First-principles data

1. Ba16GdSc15O40 in P1: r2SCAN meta-GGA G-modulus 46 GPa, Young's modulus 120 GPa
2. ordered Sr0.5Ca0.5O in I-42d: r2SCAN meta-GGA net magnetization 0.00 μB per atom
3. Al38VN39 (aluminum vanadium nitride) in P31m, neutral Vac_N center, N-rich conditions: r2SCAN meta-GGA energy of formation 4.74 eV
4. Cd2Na3SbO6 in C2/c: r2SCAN meta-GGA crystallographic density Dx 5.64 g cm⁻³, signed distance to the hull of all other phases (positive above) -34 meV per atom, cohesive energy Ec 3.75 eV per atom
5. LiBO2 in P21/c, (001) surface: r2SCAN meta-GGA surface formation energy 0.26 J/m²
6. Y3Ge8 in Immm, (013) surface: r2SCAN meta-GGA work function Φ 4.47 eV
7. Cd2I3 (cadmium iodide) in P-3m1, neutral V_Cd center, Cd-rich conditions: r2SCAN+rVV10 energy of formation 0.83 eV
8. Ag3Po2 in Pmma: r2SCAN meta-GGA bulk elastic modulus 45 GPa